Calculated properties

Task: estimate the GAM result for CuZr$_{3}$N [Pmmm, No. 47].
Answer: density of states within about 0.2 eV of the Fermi level 0.735 states/eV per atom

Task: estimate the DFT (PBEsol) result for MoAl3 [P63/mmc] (on the lattice of TiAl3).
Answer: density of states within about 0.2 eV of the Fermi level 0.786 states/eV per atom

Task: estimate the r2SCAN meta-GGA result for Lu2RuAgC [P4/mmm].
Answer: resistivity times mean free path, ρλ (along c) 9.558 10⁻¹⁶ Ω m²

Task: estimate the DFT-LDA result for CsCl-type MnPd ((110) plane strained biaxially by +2%) (remark: not the ground state).
Answer: density of states within about 0.2 eV of the Fermi level 0.672 states/eV per atom, spin polarisation near the Fermi level -59.63 %, largest spin moment on one atom 3.712 μB and mean in-plane stress, positive in tension 4.893 GPa
Measurements on unstrained MnPd (P4/mmm) find an ordered moment of 4.4 μB (for Mn, neutron diffraction).

Q: What does DFT (PBEsol) give for Ag$_{2}$NaInBr$_{4}$ [P2/m, No. 10]?
A: The mean electron effective mass is 0.46 m_e.

Q: What does r2SCAN meta-GGA give for Sn$_{3}$GeO$_{8}$ [P$\bar{4}$m2, No. 115] (+2% (110) biaxial strain, out-of-plane dimension fixed) (remark: without LO-TO splitting)?
A: The highest zone-center phonon frequency is 748 cm-1.

Task: estimate the HSE06 hybrid DFT result for Nb$_{4}$GePN$_{2}$ [P$\bar{6}$m2, No. 187] (remark: without LO-TO splitting).
Answer: highest zone-center phonon frequency 535 cm-1

Q: What does DFT (PBEsol) give for La$_{2}$PtSn$_{3}$ [Imm2, No. 44]?
A: The lowest optical phonon at the zone centre (negative if imaginary) is -53.77 cm⁻¹.